When MnFeAu₄Zn₂ [P4/mmm] is calculated with DFT-PBEsol (remark: doubtful), the magnetocrystalline anisotropy (positive for an easy axis) is 0.008 meV/atom and the magnetocrystalline anisotropy per volume (positive for an easy axis) is 0.084 MJ/m³. We ran r2SCAN+SOC on the (0 0 1) surface plane of VW₂Si₆ [C222] (6.4 Å film) (remark: doubtful: it includes the strain energy of another functional's geometry) and found that its surface energy is 2.22 J/m². When NiCu₃ [Pm-3m] is calculated with DFT (LDA), the density of states within about 0.4 eV of the Fermi level is 0.713 states/eV per atom. When a nanosheet of Co₂AsTe₂ is calculated with DFT-r2SCAN, the density of states within about 0.4 eV of the Fermi level is 0.457 states/eV per atom.